## Fe$_{3}$Ir, (100) surface slab, approximately 8 Å in thickness, {0001}-oriented in the parent hexagonal frame, manganese in place of the outermost iron
HISS results
electronic density of states near the Fermi level (within about 0.2 eV): 0.280 states/eV per atom
spin polarisation in the vicinity of the Fermi level: -25.80 %
largest local magnetic moment (spin contribution): 4.148 μ_B

## Mg$_{2}$Pd$_{5}$Al (space group Pbam, no. 55), (100) slab, 8.1 Å thick film
DFT-PBEsol results
electronic density of states near the Fermi level (within about 0.2 eV): 0.372 states/eV per atom

## Pd7InSb2 (space group I4/mmm)
optB88-vdW results
electronic density of states near the Fermi level (within about 0.2 eV): 0.327 states/eV per atom

## CaAg$_{2}$Ga (space group Pnma, no. 62), (100) slab, 7.7 Å thick film
DFT-r2SCAN results
remark: doubtful
electronic density of states near the Fermi level (within about 0.2 eV): 0.455 states/eV per atom

## ScHfAu$_{4}$ (space group C2/m, no. 12), (010) slab, 8.8 Å thick film
DFT-PBEsol results
electronic density of states near the Fermi level (within about 0.2 eV): 0.549 states/eV per atom

## TiHfCN (space group P4/mmm, no. 123), (110) slab, 11.0 Å thick film
DFT-r2SCAN results
electronic density of states near the Fermi level (within about 0.2 eV): 0.234 states/eV per atom

## Pd$_{2}$AgSn$_{2}$ (space group P-3m1, no. 164)
DFT (LDA) results
electronic density of states near the Fermi level (within about 0.2 eV): 0.298 states/eV per atom

## SnTe$_{2}$ (space group P-3m1, no. 164), (0001) slab, 11.4 Å thick film
DFT-PBEsol results
electronic density of states near the Fermi level (within about 0.2 eV): 0.398 states/eV per atom